Calculated properties

HSE06 predicts that Pt2 Sc1 Zn1 (I4/mmm) (-0.75% uniaxial strain parallel to [100]) has an electronic density of states near the Fermi level (within about 0.2 eV) of 0.238 states/eV per atom, an average vF of 9.051 10⁵ m/s, an elastic strain energy of 0.393 meV per atom and a tension-positive uniaxial stress of -1.032 GPa. PBEsol gives Mn3 Rh1 (Pm-3m) (under biaxial strain of +2.25% in the (001) plane, other dimensions fixed) (remark: doubtful: the cells may be in different spin or electronic states, so their differences needn't come from the stated change; without LO-TO splitting) a highest phonon wavenumber at q = 0 (without LO–TO splitting) of 275 1/cm. SevenNet-l3i5 (machine-learned potential) gives Co4 Cu1 Zr1 (F-43m) an E_f of -0.15 eV/atom. HSE06 gives HgInGaTe4 (I-4) an E_f of -0.41 eV/atom. PBEsol gives ordered BeSe0.5Te0.5 (I-42d) a harmonic mean of the directional hole effective masses of 0.393 mₑ, a shear modulus (VRH average) of 46.77 GPa, an E_Hill of 114.4 GPa, a C11 of 114.1 GPa and a C12 of 45.96 GPa. HSE06 predicts that Cs1 K1 Li2 S4 Sn2 (Cm) (remark: without LO-TO splitting) has a highest phonon wavenumber at q = 0 (without LO–TO splitting) of 446 1/cm. PBEsol gives Ag2 Ge1 Mn1 S4 (I-4) a V/N of 21.1 Å³/atom. BEEF-vdW predicts that Cd1 Hg1 Mg1 S4 Zn1 (Pm) has a theoretical Eg^dir of 1.226 eV.